r2SCAN meta-GGA predicts that an O atom (bonded to 1 Ga and 2 Zn; 3.58 Å from the defect) at interstitial H (charge +1; as a hydroxyl; nearest metals Zn at 2.3 Å, Zn at 2.5 Å, In at 2.5 Å, In at 2.6 Å and In at 2.8 Å) in InGaZnO₄ in the amorphous phase (remark: such values missed their lab check; a learned potential made the glass) has a quadrupole coupling C_Q of ¹⁷O of 4.60 MHz and a field-gradient asymmetry η of 0.39.